YSc2GaN4 (Cm, No. 8), at 16 gigapascals / PBEsol / hole eff. mass (directional harmonic avg.) 0.510 mₑ
Sn2GeMgO4, sheet, +0.8% uniaxial strain along a shortest lattice vector / r²SCAN+rVV10 / hole eff. mass (directional harmonic avg.) 4.298 mₑ / ΔE vs. the undeformed cell 0.235 meV/atom / uniaxial stress (tension positive) 0.278 N/m
LaSnAlTiO6 (F-43m, No. 216) / PBE (remark: doubtful) / hole eff. mass (directional harmonic avg.) 0.882 mₑ
CO2 (P6222), at 3 GPa / PBEsol (remark: doubtful) / hole eff. mass (directional harmonic avg.) 1.656 mₑ
PbGeSi4N8 (F-43m) / GFN1-xTB (tight binding) / hole eff. mass (directional harmonic avg.) 0.536 mₑ / arithmetic mean of the Voigt and Reuss shear moduli 133.9 GPa / modulus of elasticity (Hill average) 324.6 GPa / stiffness matrix element C11 336.1 GPa / stiffness matrix element C12 113.9 GPa
beta-NaS (P63/mmc), +3% biaxial strain in the (11-20) plane, other dimensions held / PBEsol (remark: doubtful) / hole eff. mass (directional harmonic avg.) 0.930 mₑ
β-Ge3N4 (P63/m) / PBEsol / hole eff. mass (directional harmonic avg.) 5.834 mₑ
ZnCdSb2O7 (Imma) / r2SCAN / hole eff. mass (directional harmonic avg.) 3.035 mₑ
Ca3AsSb (Pmm2, No. 25), -1% isotropic strain within the (001) plane / PBE (remark: doubtful) / hole eff. mass (directional harmonic avg.) 0.646 mₑ
ordered Ge0.5Si2.5N4 (Pm, No. 6), -0.75% isotropic strain within the (100) plane / LDA / hole eff. mass (directional harmonic avg.) 1.101 mₑ / ΔE vs. the undeformed cell 1.911 meV/atom / average in-plane normal stress (+ tensile, − compressive) -3.639 GPa
Cu2AlGaS4 (I-4, No. 82), -1% isotropic strain within the (001) plane / PBE / hole eff. mass (directional harmonic avg.) 0.529 mₑ / ΔE vs. the undeformed cell 1.118 meV/atom / average in-plane normal stress (+ tensile, − compressive) -0.962 GPa
CaPbZrTiO6 (Pm), +3% biaxial strain in the (010) plane, other dimensions held / PBE (remark: doubtful) / hole eff. mass (directional harmonic avg.) 1.633 mₑ
Ta3VS10 (Pm, No. 6) / vdW-DF-C09 / hole eff. mass (directional harmonic avg.) 1.313 mₑ
CsGeI3 (P4/mbm, No. 127) / PBEsol / hole eff. mass (directional harmonic avg.) 0.035 mₑ
Cu3BiS3 (P212121), -3.6% biaxial strain in the (100) plane / PBE / hole eff. mass (directional harmonic avg.) 0.658 mₑ / ΔE vs. the undeformed cell 9.350 meV/atom / average in-plane normal stress (+ tensile, − compressive) -2.061 GPa
AgTaO3 (R-3c) / PBEsol / hole eff. mass (directional harmonic avg.) 1.759 mₑ / arithmetic mean of the Voigt and Reuss shear moduli 72.34 GPa / modulus of elasticity (Hill average) 193.4 GPa / Poisson's ratio (Voigt–Reuss–Hill average) 0.337 / speed of sound (longitudinal, polycrystalline) 5.604 km/s / polycrystalline transverse sound velocity 2.780 km/s
orthorhombic tridymite (SiO2) (C2221, No. 20), uniaxially strained by +4.5% along [010] / revPBE (remark: doubtful) / hole eff. mass (directional harmonic avg.) 2.406 mₑ
ordered OsGe0.25Si0.75 (R3, No. 146), +3% isotropic strain within the (11-20) plane / mBJ (remark: doubtful) / hole eff. mass (directional harmonic avg.) 0.768 mₑ
SrZn2P2 (P-3m1, No. 164), [11-20]–[0001] shear strain: +3% / LDA / hole eff. mass (directional harmonic avg.) 0.213 mₑ / ΔE vs. the undeformed cell 2.308 meV/atom / τ_shear 1.267 GPa
cubic SbNa3 (Fm-3m, No. 225) / SCAN / hole eff. mass (directional harmonic avg.) 0.256 mₑ
SrPbTi2O6 (I4mm, No. 107) / rev-vdW-DF2 (remark: doubtful) / hole eff. mass (directional harmonic avg.) 1.005 mₑ
Ga2AlAs2Sb (Cm) / PBE+D3 / hole eff. mass (directional harmonic avg.) 0.066 mₑ
ScBi2AlO6 (R-3, No. 148) / mBJ (remark: doubtful) / hole eff. mass (directional harmonic avg.) 1.628 mₑ
ordered Cd0.4Zn0.6S (R3m, No. 160), +3.6% isotropic strain within the (0001) plane / PBE / hole eff. mass (directional harmonic avg.) 0.364 mₑ / ΔE vs. the undeformed cell 19.26 meV/atom / average in-plane normal stress (+ tensile, − compressive) 3.602 GPa